Simulation summary

Q: What does r2SCAN+rVV10//rev-vdW-DF2 give for N2/C54-TiSi2(131) (Si/Ti-terminated, axis convention a < b < c) (remark: the same calculation in rev-vdW-DF2 missed its lab check on binding energies)?
A: The Gibbs adsorption energy within the harmonic approximation at 200 °C and 10 Pa is 0.39 eV, the Gibbs adsorption energy within the harmonic approximation at 300 °C and 10 Pa is 0.63 eV and the Gibbs adsorption energy within the harmonic approximation at 400 °C and 10 Pa is 0.87 eV.

Task: estimate the r2SCAN+rVV10 result for the reaction Si-O + HF → Si-F + H-O of one molecule with one Si-O bond in amorphous Zn2SiO4 (at one 1.63 Å bond picked as typical, with the attacked Si bonded to 4 O, and the leaving O to 1 Si and 2 Zn at angles of 122° and 129° to the bond) (remark: barely checked against measurements; a learned potential made the glass; other bonds change too; probably about 0.2 eV too low, to judge by coupled cluster on molecules; the search is unsure in glasses with a metal; a higher saddle may lie on the way).
Answer: E(TS) − E(free molecule) − E(empty glass) 1.25 eV